S substituting for O (3-fold site) in LiAlSi2O6 (C222) (1 in 18) was studied in PBEsol, where its theoretical largest energy gap near the Fermi level equals 4.312 eV and its theoretical highest occupied to lowest unoccupied eigenvalue gap equals 4.312 eV.